Simulation summary

r2SCAN meta-GGA gives an ordered alloy with boron at a site fraction x = 1/2 on the aluminum sublattice of AlN (aluminium nitride) [P6₃mc, no. 186] (wurtzite structure, neutral AlBN2 cell of symmetry P3m1, B fills whole (0001) planes) a lattice constant a_avg expressed for the parent unit cell of 2.858 Å, an average c-axis length normalized to the host unit cell of 4.646 Å and a misfit volume per B solute atom with respect to the pure host of -8.7 Å³.